DFT results

According to HSE, Mo₂CuO₇ in P2/c has a calculated VBM–CBM gap of 3.66 eV. At the HSE level, Zn₂Li₃SbO₆ in C2/m shows a calculated VBM–CBM gap of 4.55 eV. According to HSE06 with spin-orbit coupling, Tl2ZnSnS4 in I-42m has a calculated VBM–CBM gap of 1.05 eV. According to HSE, Mg2ZrO4 in Pbam has a calculated VBM–CBM gap of 5.47 eV. At the HSE level, TaLiTeO₆ in R3 shows a calculated VBM–CBM gap of 4.35 eV. At the DD-r²SCANH with spin-orbit coupling level, monoclinic W₂LuKO₈ shows a calculated VBM–CBM gap of 5.96 eV. At the HSE level, RuSc₂₃Y₈O₄₈ in P2 shows a calculated VBM–CBM gap of 2.75 eV. According to r²SCAN, Sc5Rh2Ga4 in Pbam has a calculated VBM–CBM gap of 0.00 eV. At the r²SCAN+U level, SrNi4O8 in P-1 shows a calculated VBM–CBM gap of 0.26 eV. At the HSE level, Mg2Ti3O8 in P63mc shows a calculated VBM–CBM gap of 4.48 eV. According to HSE, PbTm₂Te in I4₁/amd (remark: 4f levels left out) has a calculated VBM–CBM gap of 0.00 eV. At the HSE level, orthorhombic As₂O₅ shows a calculated VBM–CBM gap of 3.77 eV. According to r²SCAN, ZnSnB₂O₆ in R-3 has a calculated VBM–CBM gap of 3.89 eV. According to DD-RSH-CAM with spin-orbit coupling, SnTi₃O₈ in P2/m has a calculated VBM–CBM gap of 4.31 eV. At the HSE level, AlCdSbS in R3m shows a calculated VBM–CBM gap of 1.05 eV. Experiment gives Mg3Sb2 (P-3m1) a band gap of 0.82 eV (hexagonal). At the HSE level, alpha-Mg₃Sb₂ shows a calculated VBM–CBM gap of 0.62 eV.